crystal	symmetry	functional	volume [Å³ per atom]
Mn2SbAs	Pnma	DFT-r2SCAN	20
Chevrel-phase Mo6LiSe8	-	DFT-PBEsol	20